Computed values

r2SCAN+U gives monoclinic NbCeO4 a 44 component of the elastic stiffness tensor in Voigt notation of 49.1 GPa, a 55 component of the elastic stiffness tensor in Voigt notation of 53.5 GPa, a 66 component of the elastic stiffness tensor in Voigt notation of 37.1 GPa, a 15 component of the elastic stiffness tensor in Voigt notation of 39.6 GPa, a 25 component of the elastic stiffness tensor in Voigt notation of 7.5 GPa and a 35 component of the elastic stiffness tensor in Voigt notation of -18.2 GPa. r2SCAN meta-GGA gives WSrN3 (No. 1) a 11 component of the elastic stiffness tensor in Voigt notation of 257 GPa, a 12 component of the elastic stiffness tensor in Voigt notation of 86.6 GPa, a 13 component of the elastic stiffness tensor in Voigt notation of 73.6 GPa, a 22 component of the elastic stiffness tensor in Voigt notation of 171 GPa, a 23 component of the elastic stiffness tensor in Voigt notation of 72.4 GPa and a 33 component of the elastic stiffness tensor in Voigt notation of 231 GPa. r2SCAN meta-GGA gives Hf2MgSc4 (No. 166) a 11 component of the elastic stiffness tensor in Voigt notation of 125 GPa, a 12 component of the elastic stiffness tensor in Voigt notation of 45.9 GPa, a 13 component of the elastic stiffness tensor in Voigt notation of 27.7 GPa, a 33 component of the elastic stiffness tensor in Voigt notation of 134 GPa, a 44 component of the elastic stiffness tensor in Voigt notation of 38.2 GPa and a 14 component of the elastic stiffness tensor in Voigt notation of 5.3 GPa. r2SCAN meta-GGA predicts that Tutton salt Tl2Zn(SO4)2·6H2O has a 11 component of the elastic stiffness tensor in Voigt notation of 40.5 GPa, a 12 component of the elastic stiffness tensor in Voigt notation of 22.3 GPa, a 13 component of the elastic stiffness tensor in Voigt notation of 24.6 GPa, a 22 component of the elastic stiffness tensor in Voigt notation of 48.9 GPa, a 23 component of the elastic stiffness tensor in Voigt notation of 16.3 GPa and a 33 component of the elastic stiffness tensor in Voigt notation of 45.0 GPa. r2SCAN+rVV10 predicts that Na(H2SO4)3(HSO4) (P1) has a 11 component of the elastic stiffness tensor in Voigt notation of 35.3 GPa, a 12 component of the elastic stiffness tensor in Voigt notation of 22.9 GPa, a 13 component of the elastic stiffness tensor in Voigt notation of 12.7 GPa, a 22 component of the elastic stiffness tensor in Voigt notation of 38.8 GPa, a 23 component of the elastic stiffness tensor in Voigt notation of 14.1 GPa and a 33 component of the elastic stiffness tensor in Voigt notation of 27.0 GPa. r2SCAN+rVV10 gives Sc5SbTe5 (C2/m) a 11 component of the elastic stiffness tensor in Voigt notation of 114 GPa, a 12 component of the elastic stiffness tensor in Voigt notation of 18.3 GPa, a 13 component of the elastic stiffness tensor in Voigt notation of 35.3 GPa, a 22 component of the elastic stiffness tensor in Voigt notation of 149 GPa, a 23 component of the elastic stiffness tensor in Voigt notation of 18.8 GPa and a 33 component of the elastic stiffness tensor in Voigt notation of 115 GPa. r2SCAN meta-GGA gives Al3AuLa3 (No. 12) a 11 component of the elastic stiffness tensor in Voigt notation of 87.5 GPa, a 12 component of the elastic stiffness tensor in Voigt notation of 42.0 GPa, a 13 component of the elastic stiffness tensor in Voigt notation of 34.8 GPa, a 22 component of the elastic stiffness tensor in Voigt notation of 97.2 GPa, a 23 component of the elastic stiffness tensor in Voigt notation of 31.4 GPa and a 33 component of the elastic stiffness tensor in Voigt notation of 74.0 GPa. r2SCAN meta-GGA predicts that K3Pr(PO4)2 (P21/m) has a 44 component of the elastic stiffness tensor in Voigt notation of 9.0 GPa, a 55 component of the elastic stiffness tensor in Voigt notation of 31.1 GPa, a 66 component of the elastic stiffness tensor in Voigt notation of 24.1 GPa, a 15 component of the elastic stiffness tensor in Voigt notation of 2.9 GPa, a 25 component of the elastic stiffness tensor in Voigt notation of 4.4 GPa and a 35 component of the elastic stiffness tensor in Voigt notation of 1.9 GPa. r2SCAN meta-GGA gives IrHf6Sb2 (No. 189) a 11 component of the elastic stiffness tensor in Voigt notation of 231 GPa, a 12 component of the elastic stiffness tensor in Voigt notation of 106 GPa, a 13 component of the elastic stiffness tensor in Voigt notation of 90.8 GPa, a 33 component of the elastic stiffness tensor in Voigt notation of 205 GPa and a 44 component of the elastic stiffness tensor in Voigt notation of 91.0 GPa. r2SCAN meta-GGA predicts that Cr2ZnO7 (No. 4) (remark: elastically unstable) has a 44 component of the elastic stiffness tensor in Voigt notation of -4.4 GPa, a 55 component of the elastic stiffness tensor in Voigt notation of 6.9 GPa, a 66 component of the elastic stiffness tensor in Voigt notation of 3.6 GPa, a 15 component of the elastic stiffness tensor in Voigt notation of -0.8 GPa, a 25 component of the elastic stiffness tensor in Voigt notation of -2.0 GPa and a 35 component of the elastic stiffness tensor in Voigt notation of 4.9 GPa. r2SCAN+rVV10 predicts that C12H12CoN4O4 (No. 15) has a 11 component of the elastic stiffness tensor in Voigt notation of 22.7 GPa, a 12 component of the elastic stiffness tensor in Voigt notation of 8.5 GPa, a 13 component of the elastic stiffness tensor in Voigt notation of 13.0 GPa, a 22 component of the elastic stiffness tensor in Voigt notation of 63.3 GPa, a 23 component of the elastic stiffness tensor in Voigt notation of 9.3 GPa and a 33 component of the elastic stiffness tensor in Voigt notation of 18.9 GPa. r2SCAN meta-GGA predicts that MgMnS2 (R3m) has a 11 component of the elastic stiffness tensor in Voigt notation of 92.9 GPa, a 12 component of the elastic stiffness tensor in Voigt notation of 47.3 GPa, a 13 component of the elastic stiffness tensor in Voigt notation of 41.3 GPa, a 33 component of the elastic stiffness tensor in Voigt notation of 98.4 GPa, a 44 component of the elastic stiffness tensor in Voigt notation of 17.0 GPa and a 14 component of the elastic stiffness tensor in Voigt notation of -8.2 GPa. r2SCAN meta-GGA predicts that SnNb5 (No. 65) has a 44 component of the elastic stiffness tensor in Voigt notation of 57.7 GPa, a 55 component of the elastic stiffness tensor in Voigt notation of 76.7 GPa and a 66 component of the elastic stiffness tensor in Voigt notation of 36.9 GPa. r2SCAN meta-GGA predicts that Ba3SrMg4F16 (Cm) has a 44 component of the elastic stiffness tensor in Voigt notation of 49.0 GPa, a 55 component of the elastic stiffness tensor in Voigt notation of 31.7 GPa, a 66 component of the elastic stiffness tensor in Voigt notation of 39.6 GPa, a 15 component of the elastic stiffness tensor in Voigt notation of -5.3 GPa, a 25 component of the elastic stiffness tensor in Voigt notation of -15.3 GPa and a 35 component of the elastic stiffness tensor in Voigt notation of -4.6 GPa. r2SCAN meta-GGA gives CuCoLa2 (No. 11) a 11 component of the elastic stiffness tensor in Voigt notation of 47.5 GPa, a 12 component of the elastic stiffness tensor in Voigt notation of 39.4 GPa, a 13 component of the elastic stiffness tensor in Voigt notation of 36.5 GPa, a 22 component of the elastic stiffness tensor in Voigt notation of 69.8 GPa, a 23 component of the elastic stiffness tensor in Voigt notation of 31.1 GPa and a 33 component of the elastic stiffness tensor in Voigt notation of 59.5 GPa. r2SCAN meta-GGA predicts that Ga3Zn4PdBa2 (No. 115) has a 11 component of the elastic stiffness tensor in Voigt notation of 98.4 GPa, a 12 component of the elastic stiffness tensor in Voigt notation of 24.4 GPa, a 13 component of the elastic stiffness tensor in Voigt notation of 44.8 GPa, a 33 component of the elastic stiffness tensor in Voigt notation of 70.4 GPa, a 44 component of the elastic stiffness tensor in Voigt notation of 30.0 GPa and a 66 component of the elastic stiffness tensor in Voigt notation of 17.5 GPa.